With r2SCAN+rVV10, we obtain for BaHfTe2 (space group No. 194) (remark: the magnetic order is undecided) a net moment of 0.04 μB per atom.